Calculated properties

Compound & Symmetry & Method & Computed band gap [eV] & experiment \\
\hline
Rb2KFeF6 & P2_1/c & r2SCAN+U & 3.98 & - \\
Ba3CeAcO6 & P3m1 & HSE06 & 1.34 & - \\
strontium diiodide & Pbca & HSE06 & 4.87 & - \\
K2PdI6 & Fm-3m & HSE06 & 0.29 & - \\
Rb2KFeF5 & Pmm2 & r2SCAN+U & 2.86 & - \\
Na2ZnGeO4 & Pc & HSE06 & 4.56 & - \\
ZnMn2O4 & I41/a & PBE & 0.46 & ZnMn2O4 (spinel, I41/amd): band gap = 1.7 eV (p-type) \\
Mn(OH)3 & P1 & r2SCAN+U+rVV10 & 2.09 & - \\
magnesium nitride chloride & P4/nmm & HSE06 & 2.05 & - \\
LiCu3Tc2O6 & C2/m & r2SCAN & 1.11 & - \\
barium zinc fluoride & I4_1/a & HSE06 & 7.54 & - \\
CsRb2Au7 & Amm2 & r2SCAN & 0.00 & - \\
LiAlSiI6Br2 & P2_13 & HSE06 & 3.94 & - \\
LiInP2Se6 & P-31c & an optimally tuned hybrid with spin-orbit coupling & 2.54 & - \\
NaMnSe2 & Pm & r2SCAN & 0.24 & - \\
cuprous telluride & P-3m1 & r2SCAN & 0.00 & Cu2Te (phase not stated): optical gap = 1.08 eV \\
KBe2Br2F3 & P321 & HSE06 & 6.27 & - \\
Na6MgO4 & P6_3mc & HSE06 & 3.75 & - \\
Rb3BiF6 & R3 & HSE06 & 6.26 & - \\
Cs2NaWBr6 & Fm-3m & HSE06 & 2.94 & - \\
Ca2Zn2P2Te & R3m & HSE06 & 1.44 & - \\
LiOH·H2O & Cm & HSE06 & 6.81 & - \\
Ba2TiPoO6 & R-3 & an optimally tuned hybrid with spin-orbit coupling & 2.81 & - \\
Cu2GaSiPS3 & Pmn2_1 & HSE06 & 1.30 & - \\
PdBrCl & P3m1 & HSE06 & 2.22 & - \\
CmHfTaO6 & P-1 & HSE06 & 5.10 & - \\
Na2Gd3F11 & P1 & PBE & 4.21 & - \\
Os3As2P4 & Pnnm & HSE06 & 1.32 & - \\
KSr2Mg2P3 & R-3m & r2SCAN+rVV10 & 1.40 & - \\
La2BrCl5 & Pm & HSE06 & 5.43 & - \\
VOs & Pm-3m & PBE & 0.00 & - \\
Sr2EuSnS4 & Cmmm & HSE06 & 1.88 & - \\